DFT results

Q: What does DFT-PBEsol give for Hg4S3Se (space group P3m1)?
A: The min. optical phonon freq. at Γ (imag. as negative) is 19.89 cm^-1, the Tr(κL)/3 at 300 K is 0.896 W/(m·K) and the Tr(κL)/3 at 300 K with zero isotopic mass variance is 0.898 W/(m·K).

Task: estimate the DFT-PBEsol result for monoclinic CaNi₃ZnAl (space group P2/m) (uniaxial strain ε = -1% along [100]).
Answer: min. optical phonon freq. at Γ (imag. as negative) 118.0 cm^-1